{"formula": "polar dissociation of an isolated SnCl4(NH3) molecule to SnCl4⁻ and NH3⁺ by electron impact", "xc": "ωB97M-V//ωB97X-D3(BJ)", "remark": "not checked against measurements", "minimum energy thermochemically required for the reaction at 0 K [eV]": 8.30}
{"formula": "gas-phase dissociative ionization e⁻ + nPrCOOH → CH3CH2CH2CO2 + H⁺ + 2 e⁻", "case": "parent molecule: butyric acid", "xc": "r²SCAN-D4//ωB97X-D3(BJ)", "minimum energy thermochemically required for the reaction at 0 K [eV]": 17.87}
{"formula": "e + FeS2 → S + FeS+ + 2e (dissociative ionization, gas phase)", "xc": "r²SCAN-D4//ωB97X-D3(BJ)", "remark": "not checked against measurements; a ground state's spin is unsure", "minimum energy thermochemically required for the reaction at 0 K [eV]": 11.06}
{"formula": "gas-phase DEA reaction WCl2Br2 + e⁻ → WClBr2 + Cl⁻", "xc": "ωB97M-V//ωB97X-D3(BJ)", "remark": "not checked against measurements", "minimum energy thermochemically required for the reaction at 0 K [eV]": 0.24}
{"formula": "the gas-phase dissociative electron attachment e⁻ + GeCl(NH2)3 → Ge(NH2)3 + Cl⁻", "xc": "PBE0-D3(BJ)//ωB97X-D3(BJ)", "remark": "not checked against measurements", "minimum energy thermochemically required for the reaction at 0 K [eV]": 0.68}
{"formula": "polar dissociation of an isolated BBr2(SH) molecule to BBr2⁺ and SH⁻ by electron impact", "xc": "ωB97M-V//ωB97X-D3(BJ)", "remark": "not checked against measurements", "minimum energy thermochemically required for the reaction at 0 K [eV]": 9.27}
{"formula": "gas-phase ion-pair formation e⁻ + ZnEt(OMe) → ZnEt⁺ + OCH3⁻ + e⁻", "xc": "r²SCAN-D4//ωB97X-D3(BJ)", "remark": "not checked against measurements", "minimum energy thermochemically required for the reaction at 0 K [eV]": 9.15}
{"formula": "gas-phase ion-pair formation e⁻ + Ru(allyl)I(CO) → Ru(allyl)I⁻ + CO⁺ + e⁻", "xc": "r²SCAN-D4//ωB97X-D3(BJ)", "remark": "not checked against measurements", "minimum energy thermochemically required for the reaction at 0 K [eV]": 14.45}